Computed values

Compound; System; Functional; Remark; Jump length across the barrier [Å]; Maximum displacement of any glass atom between the initial and final states of the hop [Å]; Energy barrier for that single jump from its higher-energy side at coarser settings [eV]; Single-hop migration barrier from the deeper site (coarser settings) [eV]
glassy SiO2; one NO molecule, at one cell's bottleneck, in a ring of 9 Si and 9 O atoms, centred 2.7 Å from the nearest atom of the undisturbed glass, closest contact N to O 2.57 Å; r2SCAN+rVV10; "a learned potential made the glass; the search can miss sites where the gas takes an electron or reacts"; 3.2; 0.1; 0.02; 0.20
hydrogenated amorphous silicon nitride (a-SiN:H, 20 at.% H, Si44N62H26 supercell); one CH4 molecule, at one cell's bottleneck, in a ring of 9 Si and 9 N atoms, centred 1.23 Å from the nearest atom of the undisturbed glass, closest contact H to H 1.59 Å; r2SCAN+rVV10; the glass is a bond-switching model; 4.9; 0.7; 1.83; 3.01
glassy Al2SiO5; one triplet O2 molecule, at one cell's bottleneck, in a ring of 3 Al, 3 Si and 6 O atoms, centred 1.58 Å from the nearest atom of the undisturbed glass, closest contact O to O 2.38 Å; r2SCAN+rVV10; "a learned potential made the glass; bonds of the glass change; the search can miss sites where the gas takes an electron or reacts"; 5.4; 0.2; 0.93; 1.94
methylated silica glass (SiCOH) with three Si atoms for every two methyl groups (simulation cell Si27C18O45H54); one NO molecule, at one cell's bottleneck, centred 1.87 Å from the nearest atom of the undisturbed glass, closest contact O to H 2.32 Å; r2SCAN+rVV10; "the glass is a bond-switching model; the search can miss sites where the gas takes an electron or reacts"; 6.2; 0.7; 0.40; 0.59
FSG (SiOF) with 7 at.% F (modeled as Si36F8O68); one Kr atom, at one cell's bottleneck, in a ring of 7 Si and 7 O atoms, centred 2.02 Å from the nearest atom of the undisturbed glass, closest contact Kr to O 2.79 Å; r2SCAN+rVV10; the glass is a bond-switching model; 5.3; 0.4; 0.40; 1.53
glassy HfO2; one Kr atom, at one cell's bottleneck, in a ring of 6 Hf and 6 O atoms, centred 0.78 Å from the nearest atom of the undisturbed glass, closest contact Kr to O 2.44 Å; r2SCAN+rVV10; "a learned potential made the glass; bonds of the glass change; a lower path may be missing"; 3.1; 1.8; 0.59; 2.75
H-containing amorphous SiOCN (11 at.% H, simulated as Si40O40N18C10H14); one CO molecule, at one cell's bottleneck, in a ring of 11 Si, 1 C, 3 N and 7 O atoms, centred 2.24 Å from the nearest atom of the undisturbed glass, closest contact C to H 2.34 Å; r2SCAN+rVV10; "the glass is a bond-switching model; for the intact gas, which may also react with the glass"; 7.0; 0.2; 0.39; 0.45
glassy AlN; one Kr atom, at one cell's bottleneck, centred 0.98 Å from the nearest atom of the undisturbed glass, closest contact Kr to Al 2.46 Å; r2SCAN+rVV10; "a learned potential made the glass; bonds of the glass change; a lower path may be missing"; 0.9; 1.6; 0.48; 1.44
hydrogenated amorphous silicon carbonitride (SiCN:H) with 21% H (modelled as Si46N32C26H28); one CO molecule, at one cell's bottleneck, in a ring of 11 Si, 7 C and 4 N atoms, centred 1.87 Å from the nearest atom of the undisturbed glass, closest contact O to H 2.07 Å; r2SCAN+rVV10; "the glass is a bond-switching model; for the intact gas, which may also react with the glass"; 6.1; 0.1; 0.53; 0.67
amorphous Si2N2O; one He atom, at one cell's bottleneck, in a ring of 6 Si, 5 N and 1 O atoms, centred 1.97 Å from the nearest atom of the undisturbed glass, closest contact He to O 2.09 Å; r2SCAN+rVV10; a learned potential made the glass; 6.5; 0.1; 0.46; 0.80
glassy Si4O5N2; one Ne atom, at one cell's bottleneck, in a ring of 7 Si, 2 N and 5 O atoms, centred 2.11 Å from the nearest atom of the undisturbed glass, closest contact Ne to N 2.31 Å; r2SCAN+rVV10; "a learned potential made the glass; the barrier is only a lower bound for its path; the top is approximate, as no saddle converged"; 4.6; 0.5; 0.01; 1.11
amorphous sp²-bonded BN; one Ar atom, at one cell's bottleneck, in a ring of 9 B and 9 N atoms, centred 2.13 Å from the nearest atom of the undisturbed glass, closest contact Ar to N 2.53 Å; r2SCAN+rVV10; "the glass is a bond-switching model; bonds of the glass change"; 6.0; 0.3; 1.05; 1.42
organosilicate glass (SiCOH) with 25% of its bridges as Si-CH2-Si (Si32C16O48H32 model); one HCl molecule, at one cell's bottleneck, in a ring of 9 Si, 3 C and 6 O atoms, centred 0.81 Å from the nearest atom of the undisturbed glass, closest contact H to O 1.61 Å; r2SCAN+rVV10; "the glass is a bond-switching model; the top is approximate, as no saddle converged"; 6.9; 0.2; 1.42; 1.52
Si30C10O55H30 supercell representing OSG (SiCOH) with 1 terminal methyl per 3 Si; one H2 molecule, at one cell's bottleneck, in a ring of 13 Si and 13 O atoms, centred 1.55 Å from the nearest atom of the undisturbed glass, closest contact H to H 2.10 Å; r2SCAN+rVV10; the glass is a bond-switching model; 5.4; 0.2; 0.23; 0.32
amorphous HfSiO4; one Kr atom, at one cell's bottleneck, in a ring of 3 Hf, 4 Si and 7 O atoms, centred 1.94 Å from the nearest atom of the undisturbed glass, closest contact Kr to O 2.53 Å; r2SCAN+rVV10; "a learned potential made the glass; bonds of the glass change"; 3.3; 1.1; 0.49; 1.22
amorphous SiOC (9 at.% C, no H, modeled as Si42C10O64); one N2 molecule, at one cell's bottleneck, in a ring of 9 Si and 9 O atoms, centred 2.44 Å from the nearest atom of the undisturbed glass, closest contact N to O 2.56 Å; r2SCAN+rVV10; "the glass is a bond-switching model; for the intact gas, which may also react with the glass"; 5.5; 0.1; 0.46; 0.60